Computed values

formula & symmetry & system & measured & functional & remark & result \\
\hline
NiSO & - & ultrathin sheet, two layers, turned 180°, O over Ni & - & LDA & - & mean density of states in a window of roughly ±0.2 eV centred on EF 0.393 states/eV per atom \\
WSSe & - & sheet, two layers, turned 180°, Se over S & - & HSE06@PBE & doubtful & E_vac − E_VBM 6.01 eV \\
hexagonal InGaO₃ & - & - & InGaO3 (β-Ga2O3 type, C2/m): band gap 3.3 eV (approximate) & HSE06@PBE & - & calculated band gap Eg 3.13 eV \\
WMoSeSTe₂ & P3m1, no. 156 & 1 + 1 superlattice & - & LDA & - & directionally averaged hole effective mass (harmonic mean) 1.094 m_e \\
MoSSe & - & ultrathin sheet, two layers, turned 180°, S over a hollow & - & HSE06 & doubtful & E_vac − E_VBM 4.91 eV \\
SnSeTe & - & ultrathin sheet, two layers, parallel, Te over Sn & - & LDA & - & mean density of states in a window of roughly ±0.2 eV centred on EF 0.420 states/eV per atom \\
CoO2 & - & sheet, two layers, parallel, O over a deeper O & - & r²SCAN+D3(BJ) & - & work function φ 8.09 eV \\
GeC & - & ultrathin sheet, two layers, turned 180°, C over C & - & HSE06 & - & E_vac − E_VBM 5.07 eV \\